| formula | system | method | remark | quadrupole coupling constant C_Q of ¹¹⁵In [MHz] |
|---|---|---|---|---|
| amorphous InGaZnO4 (cooled at 3 K/ps) | In atom (bonded to 6 O at 2.09 to 2.31 Å), defect-free, quenched sample 4 | HSE06 on r2SCAN geometries | such values missed their lab check, which had only other elements; a learned potential made the glass | 132 |